According to MACE-MPA-0 (machine-learned potential), FeMnNi5Pt (P4/mmm) has an incompressibility of 199 GPa.
According to MACE-MPA-0 (machine-learned potential), Co6PdPtSi8 (R3) has an incompressibility of 225 GPa.
At the MACE-MPA-0 (machine-learned potential) level, Cu3Ni3Sn2 (P-6m2) shows an incompressibility of 129 GPa.
At the PET-OMAD-S (machine-learned potential) level, diamond-cubic Ge (Fd-3m) shows an incompressibility of 63 GPa. Experimentally, it has a bulk modulus of 75 GPa (diamond, 300 K).
At the DFT (PBEsol) level, Hg2SSe (P3m1) shows an incompressibility of 55 GPa.
According to DFT (PBEsol), Ge2N8SiSn3 (Pm) has an incompressibility of 141 GPa.
According to DFT (PBEsol), BrCdO2Y (P2_1/m) has an incompressibility of 52 GPa.
According to PET-OMat-S (machine-learned potential), Mn3S2Se (Immm) has an incompressibility of 29 GPa.